Calculated properties

crystal & space group & functional & mean atomic volume [Å³ per atom] \\
\hline
TaWV2S8 & P3m1 & rVV10 & 19 \\
Al1 As2 Ga1 & No. 8 & r²SCAN & 23 \\